Q: What does r2SCAN give for InAs (F-43m) with Sn replacing 1.56% of the In atoms (2.8×10²⁰ cm⁻³) (ordered neutral dopants, r2SCAN+rVV10 lattice parameters of the pristine host, spin-orbit coupling neglected) (remark: the same calculation in HSE06 missed its lab check)?
A: The optical bandgap increase with E$_F$ raised rigidly in the undoped host bands to give the same electron count is 1.291 eV, the Drude effective mass of the dopant-free host with as many conduction electrons, modelled with rigid bands is 0.233 m_e and the unscreened plasma energy of the undoped host in the rigid-band approximation at the same electron concentration is 1.28 eV.

Q: What does r2SCAN give for interstitial C in Ti [P63/mmc] (most stable site, C next to 6 Ti, C taken from CH4 with release of H2) (remark: this method missed its lab check on heats of solution)?
A: The solution energy without ZPE correction is -0.60 eV and the dissolution energy including zero-point vibrational energy is -1.16 eV.

Q: What does LDA on r²SCAN+rVV10 geometries give for a free-standing (10-10) film of 6 cation layers cut from wurtzite (P63mc) GaN (2×1 cell, with 5 H2O taken up on each face per 33 Å² cell) (remark: the same calculation in r2SCAN+rVV10 missed its lab check)?
A: The γ$_{surf}$ (mean of both faces, relative to the crystal and free H2O at 0 K) is -2.14 J m⁻² and the average adsorption energy E$_{ads}$ per H$_2$O molecule, referenced to the clean slab (negative if favourable) is -1.672 eV.

Task: estimate the r2SCAN result for gamma-TiAl [P4/mmm] (r2SCAN structure).
Answer: specific Sharvin conductance, (001) plane 0.707 ×10¹⁵ S/m², specific Sharvin conductance, (100) plane 0.838 ×10¹⁵ S/m², specific Sharvin conductance, (110) plane 0.852 ×10¹⁵ S/m², specific Sharvin conductance, (101) plane 0.838 ×10¹⁵ S/m² and specific Sharvin conductance, (111) plane 0.853 ×10¹⁵ S/m²

Task: estimate the r²SCAN+rVV10 result for the reaction Si-N + H2S → Si-SH + H-N of one molecule with one Si-N bond in hydrogenated silicon nitride glass (SiN:H, H atomic fraction 20%) represented by Si$_{44}$N$_{62}$H$_{26}$ (for one 1.75 Å Si–N linkage taken as typical, its attacked Si having 4 bonds to N and its outgoing N bridging 3 Si at 112° and 124° to the linkage, computed at the transition state) (remark: the glass is a bond-switching model; other bonds change too; the attacked bond doesn't fully break).
Answer: ν$_{imag}$ (rest of the glass frozen) 1100 cm⁻¹, distance of the departing nitrogen atom from the attacked silicon atom 1.84 Å, interatomic distance from the attacked Si center to the S of the reacting molecule 2.69 Å, r(S_mol···H_transferred) 1.66 Å and N(leaving)–H(transferred) distance 1.32 Å

Q: What does r²SCAN+rVV10 give for a freestanding (001)-oriented Hf$_{0.5}$Zr$_{0.5}$O$_2$ thin film 6 cation layers thick, cut from the ferroelectric orthorhombic Pca2_1 phase (polar axis along c, alternating Hf/Zr layers, uptake of 3 H$_2$O per 26 Å² on each face, face polarity labels taken from the as-cut slab) (remark: not checked against measurements; the film left that phase as it relaxed, and what it became depends on the search)?
A: The surface excess energy per unit area relative to the parent crystal and gaseous H$_2$O at 0 K, averaged over both sides is -0.393 J m⁻² and the energy with respect to the bulk monoclinic (P21/c) phase and isolated H$_2$O at 0 K is -68.9 meV per cation.

Task: estimate the BEEF-vdW on rev-vdW-DF2 geometries result for an ordered monolayer of the phosphonic acid C11H25O4P (R-PO(OH)2 → RPO3H* + ½ H2, R = 11-hydroxyundecyl) on clean W(110) single-crystal surface (3.54 molecules/nm², 1 per cell) (remark: this kind of calculation missed its lab check; such changes were mostly too negative).
Answer: change in work function after coating (Δφ) -1.85 eV

Q: What does r²SCAN+rVV10 give for H-covered Pt(111) at a coverage of 11.2 H atoms/nm², starting from the clean surface (periodic surface cell, 0.80 nm² in area) (remark: r2SCAN+rVV10's magnetism here may be an artefact)?
A: The average Bader charge, before surface modification, on surface Pt atoms that receive 1 added H is -0.05 e, the ⟨q$_{Bader}$⟩ after modification, surface Pt coordinated by 1 added H is 0.00 e, the ⟨d(Pt–Pt)⟩ of the intact back bonds before modification for surface Pt bonded to 1 of the added H atoms is 2.782 Å and the mean interatomic distance along intact Pt–Pt back bonds in the modified surface, for surface Pt binding 1 added H is 2.784 Å.